DFT (r2SCAN) run on MoV6W5 (No. 71) finished: minimum V–Mo interatomic distance = 2.65 Å, minimum V–W interatomic distance = 2.65 Å
DFT (r2SCAN) run on AlPd5V (No. 123) finished: average V Bader charge = 1.29 e, average Pd Bader charge = -0.66 e, average Al Bader charge = 2.00 e
DFT (r2SCAN) run on Y8Ge5Bi (I-4) finished: occupation n_4d per Y atom = 2.0, band center ε_4d − E_F of occupied Y states = -2.42 eV, occupation n_4s per Ge atom = 1.4, band center ε_4s − E_F of occupied Ge states = -8.46 eV, occupation n_4p per Ge atom = 3.3, band center ε_4p − E_F of occupied Ge states = -2.18 eV
DFT (r2SCAN) run on Ge4MnPt3Y2 (No. 115) finished: average Bader volume of Y = 15.5 Å^3, average Bader volume of Mn = 12.8 Å^3, average Bader volume of Pt = 23.9 Å^3, average Bader volume of Ge = 16.9 Å^3
r2SCAN+rVV10 run on As3NbOSr3 (No. 62) finished: average Sr Bader charge = 1.48 e, average Nb Bader charge = 1.64 e, average As Bader charge = -1.59 e, average O Bader charge = -1.31 e
DFT (r2SCAN) run on TaNb6Sb (Pm-3) finished: V_zz(Ta) = 0.00 ×10²¹ V/m², V_zz(Nb) = -11.2 ×10²¹ V/m², quadrupole asymmetry parameter for niobium = 0.53, magnitude of the Nb quadrupole coupling constant = 86.6 MHz, highest pure quadrupole resonance frequency of niobium = 14.1 MHz, V_zz(Sb) = 0.00 ×10²¹ V/m²
r2SCAN shifted to the HSE06 gap run on AgCrGeS3 (No. 63) finished: calculated blueshift of the absorption onset from the bandgap = 0.37 eV, threshold energy for direct absorption of 10 per micrometer = 1.98 eV, α_dir(589 nm) = 12 per μm, photovoltaic efficiency limit of a 0.5 μm film from direct optical transitions = 20.2 %
hybrid DFT (HSE06) run on Mg2Mn3O8 (No. 166) finished: calculated smallest direct band-gap energy E_g,dir = 3.65 eV
DFT (r2SCAN) run on C11b HfPd2 finished: λ_dip (reflectance) = 480 nm, reflectance R(λ_dip) = 35 %
r2SCAN+rVV10 run on C14H10Cl2N2 (No. 14) finished: cell volume per atom = 11 Å^3/atom
DFT (r2SCAN) run on MoNi4Ru (No. 63) finished: net magnetization = 0.085 T, degree of spin polarisation at the Fermi energy = 23 %
DFT (r2SCAN) run on Co4NiPt (No. 47) finished: Fermi-level DOS projected onto Co 3d orbitals (per eV per Co atom) = 0.95, Fermi-level DOS projected onto Ni 3d orbitals (per eV per Ni atom) = 0.87, Fermi-level DOS projected onto Pt 5d orbitals (per eV per Pt atom) = 0.39